BEEF-vdW (VASP) run on O_ads on Pt(111) covered with one monolayer of Ru and then dosed with 24 L of O2 at 350 K finished: differential E_ads(O) at final coverage = -2.13 eV, mean ΔE_ads per adsorbed O atom = -2.53 eV
the mean of r²SCAN and BEEF-vdW run on atomic oxygen on the W(110) surface following a 30 L O2 exposure at 600 K finished: differential E_ads(O) at final coverage = -3.76 eV, mean ΔE_ads per adsorbed O atom = -4.01 eV